Calculated properties

## GaAlTeSe (space group P3m1, no. 156), Va_Al^× (site 3 of 4), 48-atom cell
DD-PBE0 results
remark: doubtful
theoretical widest gap near the Fermi level: 0.263 eV
net spin moment of the cell: 1 μB

## cubic ZrV2O7 (space group Pa-3, no. 205), Y_Zr, 1 in 4
r2SCAN+D3(BJ)-ATM results
net spin moment of the cell: 1 μB
largest spin moment on one atom: 0.056 μB

## Sr2Pt2Al3 intermetallic (space group C2/m, no. 12), (001) face, 19.4 Å film
HISS results
density of states within about 0.2 eV of the Fermi level: 0.311 states/eV per atom

## hafnium sulfide (Hf4S) (space group P2/c, no. 13), (001) face, 11.4 Å film
DFT-PBEsol results
work function: 3.28 eV

## rubidium bismuth bromide (RbBi2Br7) (space group P-1, no. 2), (010) face, 9.1 Å film
DFT-HSE06 results
theoretical smallest direct gap: 3.790 eV

## MnRuNiAl intermetallic (space group F-43m, no. 216), (110) face, 8.2 Å film
DFT-r2SCAN results
mean distance to the nearest neighbour: 2.490 Å
distance between the film's outermost nuclei: 6.349 Å
shortest distance between two atoms: 2.419 Å

## Mn2SCl2 (space group C2/m), neutral S-on-Cl antisite, 30-atom cell
rVV10 results
net spin moment of the cell: 1 μB
largest spin moment on one atom: 4.317 μB

## Co2B (space group I4/mcm), V substituting for Co, 25% V
OFR2 results
density of states within about 0.4 eV of the Fermi level: 0.752 states/eV per atom
spin polarisation near the Fermi level: -2.85 %
net spin moment of the cell: 3.435 μB
largest spin moment on one atom: 1.164 μB

## TiPd3Zn2 intermetallic (space group P4/mmm, no. 123), (110) face, 8.1 Å film
BEEF-vdW results
work function: 4.52 eV

## Sc2Cu2Zn intermetallic (space group P4/mbm, no. 127), (100) face, 7.0 Å film
DFT-r2SCAN results
work function: 3.50 eV

## scandium copper selenide (Sc2CuSe) (space group Cmcm, no. 63)
HISS results
theoretical band gap: 0.00 eV

## PtNi6Zn2 (space group C2/m), (100) surface, 3.8 Å film
DFT-r2SCAN results
work function: 4.20 eV

## Nb4W5Mo intermetallic (space group P4/mmm, no. 123), (101) face, 12.5 Å film
DFT-r2SCAN results
mean distance to the nearest neighbour: 2.692 Å
distance between the film's outermost nuclei: 11.81 Å
shortest distance between two atoms: 2.516 Å

## zirconium titanium germanide (ZrTiGe) (space group I4/mmm, no. 139)
DFT-PBEsol results
density of states within about 0.4 eV of the Fermi level: 0.919 states/eV per atom

## InAl3P2Sb2 (space group R3m, no. 160)
PBEsol+D3 results
hole mass (harmonic mean over directions): 0.216 m_e

## Pd3Ag4 (space group Immm), (010) surface, 7.9 Å film
DFT-PBEsol results
density of states within about 0.2 eV of the Fermi level: 0.508 states/eV per atom

## calcium nickel nitride (Ca2NiN2) (space group I4/mmm, no. 139)
GAM results
largest spin moment on one atom: 0.941 μB

## Ti4WMn5 intermetallic (space group P4/mmm, no. 123)
MACE-MPA-0 (machine-learned potential) results
elastic constant C44: 60.08 GPa
Poisson's ratio (Hill average): 0.323
longitudinal speed of sound in a polycrystal: 6.097 km/s
transverse speed of sound in a polycrystal: 3.121 km/s
elastic Debye temperature: 439.4 K

## scandium niobium boride (ScNb2B4) (space group Immm, no. 71), (100) face, 7.8 Å film
N12 results
density of states within about 0.2 eV of the Fermi level: 0.484 states/eV per atom

## yttrium zirconium oxide (Y4Zr3O12) (space group P-1, no. 2), P_O (site 1 of 6), 1 in 24
DFT-PBEsol results
net spin moment of the cell: 1 μB
largest spin moment on one atom: 0.365 μB

## TiCoNiZn intermetallic (space group I-4m2, no. 119), (100) face, 7.7 Å film
DFT-PBEsol results
density of states within about 0.2 eV of the Fermi level: 0.808 states/eV per atom

## TiAsS4 (space group P2/m, no. 10), two-dimensional (2D) nanosheet, 1 layer
r2SCAN+D3(BJ) results
density of states within about 0.2 eV of the Fermi level: 0.338 states/eV per atom

## Au5Cu intermetallic (space group P-62m, no. 189), (10-10) face, 8.5 Å film
r2SCAN+SOC results
remark: doubtful
density of states within about 0.2 eV of the Fermi level: 0.290 states/eV per atom

## Fe2AsPSe2 (space group P21, no. 4)
DFT-HSE06 results
theoretical band gap: 1.22 eV

## InGa5Se5S (space group Cm, no. 8)
HISS results
theoretical band gap: 2.23 eV

## cerium nickel arsenide (CeNi2As2) (space group P4/nmm, no. 129)
DFT-r2SCAN results
lattice constant a: 4.216 Å
lattice constant c: 9.171 Å
density: 8.301 g/cm³
mean distance to the nearest neighbour: 2.510 Å
shortest distance between two atoms: 2.350 Å

## Ba2MnS3 (space group Pnma), neutral H interstitial, 48-atom cell, from the pure elements
PET-OMat-S (machine-learned potential) results
remark: not the ground state
formation energy: 0.94 eV

## V2Pt (space group Fmmm)
DFT (LDA) results
density of states within about 0.2 eV of the Fermi level: 1.207 states/eV per atom
mean Fermi velocity: 2.869 10⁵ m/s

## A-type Pm2O3, Va_Pm^×, 30-atom cell
DFT-r2SCAN results
remark: 4f levels left out; 4f moments left out
net spin moment of the cell: 2.999 μB
largest spin moment on one atom: 0.588 μB

## TaWReS6 (space group Cm), sheet, 2 layers
rVV10 results
cleavage energy: 0.48 J/m2

## MgY3Ir2RhZn2 (space group Amm2, no. 38), (010) face, 18.5 Å film
SG4 results
work function: 2.85 eV

## keatite (SiO2), Se_Si (site 1 of 2), 1 in 12
DFT-PBEsol results
substitution energy: 7.67 eV